Simulation summary

Crystal & Symmetry & Theory & Result \\
\hline
α-silver gallium oxide & - & DFT-HSE06 & highest zone-centre vibration of the computed cell 675.1 cm⁻¹ \\
Hg$_4$STe$_2$Se & No. 8 & DFT-r2SCAN & highest zone-centre vibration of the computed cell 214.2 cm⁻¹; energy of mixing from Hg4SSe3 and Hg4STe3 in the Cm structure 4.883 meV/atom \\
CaY$_2$O$_4$ & No. 227 & DFT-r2SCAN & highest zone-centre vibration of the computed cell 560.5 cm⁻¹ \\
Si$_2$S$_3$O & No. 5 & r2SCAN+D3(BJ)-ATM & highest zone-centre vibration of the computed cell 964.1 cm⁻¹; energy of mixing from SiS2 and SiO2 in the I-42d structure 74.21 meV/atom \\
LiAgAl$_2$Te$_4$ & No. 121 & DFT-r2SCAN & highest zone-centre vibration of the computed cell 362.1 cm⁻¹ \\
Zn$_3$HgW$_2$O$_8$ & No. 1 & DFT-HSE06 & highest zone-centre vibration of the computed cell 932.8 cm⁻¹ \\
HfSc$_3$Ta$_4$Ga$_4$ & No. 107 & PET-OMat-S (machine-learned potential) & highest zone-centre vibration of the computed cell 226.5 cm⁻¹; energy of mixing from ScTaGa and HfTaGa in the P4/nmm structure 1.766 meV/atom \\
TiNi$_3$ & No. 69 & EAM (force field) & highest zone-centre vibration of the computed cell 352.9 cm⁻¹ \\